{"formula": "indium gallium aluminum nitride (In2GaAl2N5)", "sg": "I-4m2", "xc": "optB88-vdW", "remark": "doubtful", "hole effective mass (harmonic mean over directions) [m0]": 0.373}
{"formula": "rubidium silver copper telluride (Rb2AgCuTe2)", "sg": "P-6m2", "case": "constrained to the K2AgCuTe2 lattice", "xc": "SevenNet-0 (machine-learned potential)", "incompressibility [GPa]": 32}
{"formula": "LaCrSi", "sg": "P4/nmm", "xc": "MACE-MPA-0 (machine-learned potential)", "incompressibility [GPa]": 55}
{"formula": "C14H16Cu2N8S4", "sg": "P-1", "case": "at 1.5 GPa", "xc": "PBEsol+SOC", "total magnetic moment per atom [Bohr magnetons per atom]": 0.05}
{"formula": "PbSrInSbO6", "sg": "F-43m", "xc": "HSE06", "ΔEf [eV per atom]": -1.77}
{"formula": "Ta-Au compound TaAu", "sg": "P4/mmm", "xc": "r2SCAN", "elastic stiffness coefficient c13 [GPa]": 167.7, "elastic stiffness coefficient c33 [GPa]": 312.9, "elastic stiffness coefficient c44 [GPa]": 122.6, "Poisson's ratio (Voigt–Reuss–Hill average)": 0.330, "longitudinal wave speed cL in a polycrystal [km/s]": 4.199, "polycrystalline shear wave velocity [km/s]": 2.114}
{"formula": "ordered Ga0.5In0.5N", "sg": "P-3m1", "xc": "MACE-MPA-0+D3(BJ) (machine-learned potential)", "ΔEf [eV per atom]": -0.09}
{"formula": "lutetium iron cobalt carbide (LuFe2CoC)", "sg": "P4/mmm", "case": "constrained to the ScFe2CoC lattice", "xc": "r2SCAN", "remark": "doubtful: a control may not isolate what it is meant to, or may not be quite as described", "elastic stiffness coefficient c44 [GPa]": -89.54, "largest on-site spin moment [μB]": 2.121}
{"formula": "bismuth titanium oxide (BiTiO3)", "sg": "P6_3/mmc", "xc": "PBEsol+SOC", "theoretical band-gap energy [eV]": 0.00}
{"formula": "lead cadmium selenide (Pb3Cd2Se5)", "sg": "R-3m", "xc": "PBEsol", "ΔEf [eV per atom]": -0.51}
{"formula": "In4HgTe3", "sg": "Cmmm", "xc": "LDA", "remark": "doubtful: it includes the strain energy of another functional's geometry", "energy relative to the P2/c ordering [meV per atom]": 6.764}
{"formula": "Nb-Pt-Pd compound Nb2PtPd3", "sg": "Pmm2", "case": "+1.5% (100) biaxial strain", "xc": "r2SCAN", "atomic volume [Å³/atom]": 15.9}
{"formula": "CoGe2 (cobalt digermanide)", "sg": "I4/mcm", "xc": "r2SCAN", "electronic density of states near the Fermi level (within about 0.2 eV) [states/eV per atom]": 0.395, "shear modulus (VRH average) [GPa]": 76.81, "E_VRH [GPa]": 197.1, "elastic stiffness coefficient c11 [GPa]": 312.1, "elastic stiffness coefficient c12 [GPa]": 67.77, "elastic stiffness coefficient c13 [GPa]": 81.99}
{"formula": "Bi2O6Te", "sg": "Cmce", "case": "9 GPa", "xc": "HSE06", "E_onset (α = 10 μm⁻¹) [eV]": 4.317, "reflectivity R(λ = 589 nm) [%]": 15.28, "n(589 nm)": 2.284, "589 nm extinction coefficient": 0.000, "n(193 nm)": 3.157, "193 nm extinction coefficient": 0.893}
{"formula": "Ru-Ni compound Ru3Ni", "sg": "P4/mmm", "xc": "LDA+SOC", "electronic density of states near the Fermi level (within about 0.2 eV) [states/eV per atom]": 1.332}
{"formula": "BBe2Cl2KO3", "sg": "R32", "xc": "r2SCAN", "density ρ [g/cm3]": 2.102, "mean nearest-neighbour (NN) spacing [Å]": 1.780, "unit-cell edge length a [Å]": 4.449, "cell length c [Å]": 25.84, "mean radius of the first coordination shell around the chlorine site [Å]": 2.100}
{"formula": "ordered Ba0.5Sr0.5O", "sg": "P-6m2", "case": "+1% [11-20] uniaxial strain", "xc": "PBEsol", "remark": "without LO-TO splitting", "top zone-centre optical mode [cm⁻¹]": 447}
{"formula": "barium nickel germanide (BaNiGe2)", "sg": "Cmcm", "case": "constrained to the CaNiGe2 lattice", "xc": "BLYP", "electronic density of states near the Fermi level (within about 0.2 eV) [states/eV per atom]": 0.595}
{"formula": "scandium cobalt carbide (ScCoC)", "sg": "P4_2/mmc", "case": "magnetic ordering: ferromagnetic", "xc": "r2SCAN", "remark": "doubtful", "largest on-site spin moment [μB]": 1.066}
{"formula": "magnesium lead tin telluride (MgPb3SnTe5)", "sg": "R3m", "case": "R3m ordering, 21% unlike pairs", "xc": "PBEsol", "energy relative to the R3m ordering with 29% unlike pairs [meV per atom]": 2.609}
{"formula": "Li2NaS2Se2Ta", "sg": "Fmm2", "xc": "r2SCAN+SOC", "theoretical band-gap energy [eV]": 2.63}
{"formula": "Cs2LiCrH6", "sg": "P-3m1", "case": "spins alternating (10-10) planes", "xc": "r2SCAN", "total magnetic moment per atom [Bohr magnetons per atom]": 0.00}
{"formula": "AgAu2CuIn4Te8", "sg": "Amm2", "case": "+3% (001) biaxial strain, out-of-plane dimension fixed", "xc": "HSE06", "theoretical direct band gap [eV]": 0.184}
{"formula": "Fe-Ir-Zn-Sn compound FeIr4Zn2Sn", "sg": "P4/mmm", "xc": "MACE-MPA-0 (machine-learned potential)", "remark": "doubtful: it relaxed to a cell whose proportions differ from the given one's by over 8%", "elastic stiffness coefficient c44 [GPa]": 110.5, "Poisson's ratio (Voigt–Reuss–Hill average)": 0.389, "longitudinal wave speed cL in a polycrystal [km/s]": 4.343, "polycrystalline shear wave velocity [km/s]": 1.849, "Debye temperature (elastic) [K]": 253.8}